DFT results

With r²SCAN, we obtain for the O interstitial neighboring substitutional Pt in c-Si (spin-polarized, total moment 0 μB at charge state 0 and 1 μB at charge state -1) (remark: such energies were too low in their lab check) a vertical photoionization energy (electron release from charge -1) of 0.16 eV and a vertical emission energy if radiative (hole capture at charge -1) of 0.61 eV.